Simulation summary

| Crystal | Space group | Case | Theory | Remark | E_f [eV] |
|---|---|---|---|---|---|
| Ge6S3SeTe2 | #6 | neutral Ge vacancy (site 5 of 6), 24-atom cell, chemical potentials of the pure elements | r²SCAN | doubtful: it includes the strain energy of another functional's geometry | -0.19 |
| ordered Ga0.75Al0.25As0.5Sb0.5 | #1 | neutral Ga-on-As antisite defect (next to 1 Al and 3 Ga), 32-atom cell, chemical potentials of the pure elements | GGA-PBEsol | - | 1.67 |
| CN4Nb4Ta | #107 | neutral N vacancy (site 4 of 4), 50-atom cell, chemical potentials of the pure elements | HSE | doubtful: it includes the strain energy of another functional's geometry | 0.80 |
| S8Sn2TiW | #12 | neutral Sn vacancy, 24-atom cell, chemical potentials of the pure elements | r2SCAN+SOC | doubtful: it includes the strain energy of another functional's geometry | 3.31 |
| CaPdCd | Pnma | neutral Pd-on-Cd antisite, 24-atom cell, from the pure elements | GGA-PBEsol | - | 0.16 |
| Mg2Pt9Ru | #123 | neutral Pt vacancy (site 3 of 4), 24-atom cell, chemical potentials of the pure elements | r²SCAN | - | 1.66 |
| ordered PtNi3Ge1.5Si2.5 | #6 | neutral Ni vacancy (site 4 of 6), 32-atom cell, chemical potentials of the pure elements | PET-OMat-S (machine-learned potential) | - | 1.74 |
| Rb4IrO4 | C2/m | neutral Rb vacancy (6-fold site), 36-atom cell, from the pure elements | HSE | doubtful: it includes the strain energy of another functional's geometry | 2.31 |
| Mg4Pt2Y | #136 | neutral Mg-on-Y antisite defect, 28-atom cell, chemical potentials of the pure elements | r2SCAN+SOC | doubtful: it includes the strain energy of another functional's geometry | 1.39 |
| Si3Yb | #139 | neutral interstitial B atom, supercell size: 64 atoms, chemical potential limit: Yb-rich | DFT-LDA | doubtful: it includes the strain energy of another functional's geometry | 1.58 |
| Mg3Y2 | P4/mmm | neutral Y vacancy (8-fold site), 40-atom cell, Y-rich | SevenNet-l3i5 (machine-learned potential) | - | 1.26 |
| TaNbW2 | Fm-3m | neutral W-on-Ta antisite, 32-atom cell, from the pure elements | r2SCAN+SOC | - | -0.11 |
| Au4CuInSn6 | #146 | neutral Sn vacancy (site 1 of 2), 24-atom cell, chemical potentials of the pure elements | GGA-PBEsol | - | 0.34 |
| Ti6CuGa2 | P-62m | neutral Ti vacancy (13-fold site), 27-atom cell, from the pure elements | HSE | doubtful: it includes the strain energy of another functional's geometry | 2.82 |
| Ag3C6CdKN6 | #149 | neutral C vacancy, 34-atom cell, chemical potentials of the pure elements | PET-OMat-S (machine-learned potential) | - | 3.63 |
| Zr5Ge2Sb | Fmmm | neutral Sb-on-Ge antisite, 32-atom cell, from the pure elements | PET-MAD-S 1.6 (machine-learned potential) | - | 0.49 |
| Al2AsGaN2 | #1 | neutral interstitial Cu atom, 24-atom cell, chemical potentials of the pure elements | optB88-vdW | doubtful: it includes the strain energy of another functional's geometry | 2.79 |
| Ni4AgIn | F-43m | neutral Ag vacancy, 24-atom cell, from the pure elements | SevenNet-0 (machine-learned potential) | not the ground state | 0.80 |
| CoPt2Zr | #139 | neutral Zr-on-Pt antisite defect, 36-atom cell, chemical potentials of the pure elements | GGA-PBEsol | - | 1.21 |
| Al2Co2IrRhTi2 | #115 | neutral Al-on-Co antisite defect (site 1 of 2), 32-atom cell, chemical potentials of the pure elements | SOGGA | doubtful: it includes the strain energy of another functional's geometry | 0.68 |
| AgS2Y | #12 | neutral Y vacancy, 32-atom cell, chemical potentials of the pure elements | r²SCAN | - | 9.03 |
| Ni3PdTi8 | #123 | neutral Ni vacancy (site 2 of 2), 48-atom cell, chemical potentials of the pure elements | GGA-PBEsol | - | 1.79 |
| Ca3CuIn3Si2 | P31m | neutral Si-on-In antisite, 27-atom cell, from the pure elements | DFT-LDA | doubtful: it includes the strain energy of another functional's geometry | 0.62 |
| VRh2Pt | Ama2 | neutral Rh vacancy (next to 2 Pt, 6 Rh and 4 V), 32-atom cell, from the pure elements | PET-OMat-S (machine-learned potential) | - | 2.13 |